First-principles data

Within r2SCAN molecular dynamics, one impact of a neutral 5 eV F atom on Si(100)-(2×1):Br with one Br per dimer Si atom (incident along the normal, on a line that passes 0.93 Å from Br 2.1 Å above the top and 0.70 Å from Si at the top, slab at 0 K, at the moment of the greatest force on the projectile) (remark: one trajectory, not a mean) is found to have a total force on the impinging particle of 16.0 eV/Å, an internuclear distance between the projectile and the closest Br atom of 1.52 Å, a vertical distance of the projectile below the host's top atom (negative above it) of -3.22 Å and an instantaneous projectile kinetic energy of 2.34 eV.